| crystal | space group | system | method | result |
|---|---|---|---|---|
| GaBSb2 | R3m | (11-20) surface, 4.0 Å film | r2SCAN meta-GGA | electron affinity χ 4.10 eV |
| trigonal LiCuCl2 | P3m1, #156 | - | DFT (PBE) | lattice constant a 3.877 Å; c 6.274 Å; mass density 2.875 g/cm3; mean nearest-neighbour distance 2.356 Å; mean bond length at the Li site for 4-fold coordination 2.376 Å |
| orthorhombic PbF2 (lead difluoride) | P212121, #19 | (001) surface, 12.1 Å thick film | DFT (PBEsol) | surface energy per unit area 0.31 J/m2 |
| monoclinic ordered Ge1.5Si1.5N4 | C2, #5 | neutral V(Si) (site 1 of 2), 28-atom supercell, referenced to the pure elements | DFT (PBEsol) | E_form 10.45 eV |
| WMoS4 | - | neutral W-on-Mo antisite in a sheet, 36-atom cell | HSE06 hybrid DFT | ionization energy 6.27 eV |
| MgZnSe2 | R-3m | In substituting for Zn, 1 in 7 | r2SCAN meta-GGA | lattice constant a 3.844 Å; c 18.85 Å; average nearest-neighbor distance at the 6-coordinate dopant site 2.770 Å; relative change in mean atomic volume 2.338 % |
| eitelite Na2MgC2O6 | - | Li(Na), 1 in every 8 substituted | r2SCAN+D3(BJ) | theoretical largest energy gap near the Fermi level 5.219 eV; theoretical energy gap between occupied and unoccupied states 5.219 eV |
| BiSeI | Pnma | (010) surface, 6.3 Å film | DFT (PBEsol) | surface energy per unit area 0.42 J/m2 |